Simulation summary

1. Lu3ScO6 [R-3]: DFT-PBEsol average electron effective mass 0.45 m₀